ordered Ga0.5Al1.5O3 (space group R-3, no. 148)
functional: r2SCAN
B0: 251 GPa

MoRu2 (space group Cmcm)
functional: r2SCAN
mass density: 11.63 g/cm^3
E_hull (compound itself excluded from the hull): 79 meV/atom
E_coh: 6.04 eV atom⁻¹
electronic density of states at the Fermi level N(EF): 0.95 per eV per atom